Compound  Space group  Theory  Remark  Enthalpy of mixing ΔH<sub>mix</sub> from the F-43m end members CdS and CdSe [meV per atom]
Cd4SeS3  P-43m  AM05  doubtful: it includes the strain energy of another functional's geometry  4.727